DFT results

compound & symmetry & theory & V/N [Å³/atom] \\
\hline
Sr$_{2}$PbSnTe$_{4}$ & R$\bar{3}$m, No. 166 & r2SCAN+rVV10 & 35 \\
CoGa2Al & Cmmm & r2SCAN & 16 \\
YFe$_{4}$B & P6/mmm, No. 191 & r2SCAN & 13 \\
CsPt$_{2}$In$_{3}$ & P4/nmm, No. 129 & r2SCAN+rVV10 & 26 \\